Calculated properties

compound	system	functional	remark	result
interfacial Pt in the Cu(111)/Ti-TiN(111) coincidence interface (Ti-terminated TiN)	0.66 nm² of interface per solute atom, surface cell ratio 4:3, relative rotation 30°, residual TiN strain -2.4% / -2.4%	GGA-PBEsol	not checked against measurements; an idealized interface, with no sites tried inside the TiN	segregation energy at the most stable site, relative to a substitutional site in bulk Cu (negative = favorable segregation) -0.48 eV
La at the Σ5 (310)[001] symmetric tilt grain boundary in fcc Cu	substituting for Cu 1.5 Å from the boundary plane, one solute atom per 0.81 nm²	r²SCAN	this method missed its lab check; the solute relaxes over 1 Å off that site	solute segregation energy, referenced to a substitutional site in bulk Cu (negative values favour segregation) -2.01 eV
Br at the Cu/β-Si3N4 coincidence phase boundary, (111) plane of Cu against (0001) plane of β-Si3N4	solute on the most compressed Cu site, one per 0.50 nm², 9:1 cell match, 0° rotation, Si3N4 strain -0.3% and -0.3%	r²SCAN	not checked against measurements; an idealized interface, with no sites tried inside the Si3N4	solute segregation energy, referenced to a substitutional site in bulk Cu (negative values favour segregation) -0.03 eV